Simulation summary

DD-PBE0 on HSE06 geometries run on 4H-SiC, complex formed by a carbon vacancy defect and a fluorine-for-carbon substitution, 4H polytype, charge +2, spin 1/2, on the quasi-cubic site of C and the quasi-cubic site of C, about C1 symmetry, nucleus: C with 4 Si at 1.87 to 1.89 Å, 1.87 Å from the atom with the most spin finished: isotropic ¹³C hyperfine coupling a = 25.0 MHz, axial ¹³C hyperfine coupling b (A∥ = a + 2b) = 5.42 MHz, net spin on the atom (in its Voronoi cell) = 0.055 electrons